{"formula": "Pt3K2", "sg": "P63/mmc", "xc": "r2SCAN+rVV10", "largest local moment [Bohr magnetons]": 0.31, "magnetization [T]": 0.00, "unsigned degree of spin polarisation at E_F [%]": 0.0, "energy gain of the FM state over the most stable alternative spin configuration [meV per magnetic atom]": -1}
{"formula": "Be2KF5", "sg": "P31m", "xc": "HSE06", "calculated band-gap energy [eV]": 9.31}
{"formula": "LaNi4Cu", "sg": "P-6m2", "xc": "r²SCAN", "largest local moment [Bohr magnetons]": 0.34, "magnetization [T]": 0.14, "unsigned degree of spin polarisation at E_F [%]": 55, "energy gain of the FM state over the most stable alternative spin configuration [meV per magnetic atom]": 13}
{"formula": "FePb3As8O24", "sg": "C2/m", "xc": "r2SCAN+U+rVV10", "average volume per atom [A^3/atom]": 12.1}
{"formula": "OsMgSi", "sg": "I4mm", "xc": "r²SCAN", "ρ [g cm⁻³]": 9.24, "E_compound − E_competing phases [meV atom⁻¹]": 57, "cohesive energy E_c [eV atom⁻¹]": 5.13}
{"formula": "CoSrN", "sg": "Pbcm", "xc": "r²SCAN", "heat of formation [eV atom⁻¹]": -0.60}
{"formula": "Pb2AlO2(AsO4)", "sg": "Pmn21", "xc": "r²SCAN", "average volume per atom [A^3/atom]": 16.4}
{"formula": "CsSnCl3 (cesium tin trichloride)", "sg": "P213", "xc": "PBE", "ρ [g cm⁻³]": 2.77, "E_compound − E_competing phases [meV atom⁻¹]": 18, "cohesive energy E_c [eV atom⁻¹]": 3.12, "measured": "CsSnCl3 (monoclinic, P21/c): density 3.46 g/cm³ (single crystal, X-ray density)"}